Computed values

Within MACE-MPA-0 (machine-learned potential), Ta4Cr (R-3m) is found to have a heat of formation of 0.0 eV/atom. Ti4MoWAl6 (C2/m) was studied in DFT-r2SCAN, where its heat of formation equals -0.4 eV/atom. NiAl (P3m1) was studied in OFR2, where its heat of formation equals -0.3 eV/atom. When NiAl (Pm-3m) is measured, the formation enthalpy is -118.5 kJ/mol, or -0.6141 eV/atom (298 K). Sr2Bi2O2Se3 (C2/m) was studied in DFT (LDA) (remark: doubtful: it includes the strain energy of another functional's geometry), where its heat of formation equals -1.6 eV/atom. In2Ge2Te7 (Fd-3m) was studied in DFT-PBEsol, where its heat of formation equals 0.1 eV/atom. MgBeGe2P4 (I-4) was studied in MS1, where its heat of formation equals -0.3 eV/atom. ZrHfPt (P4/nmm) was studied in AM05, where its heat of formation equals -0.7 eV/atom. Within r2SCAN-L, ScNi5 (F-43m) is found to have a heat of formation of -0.2 eV/atom.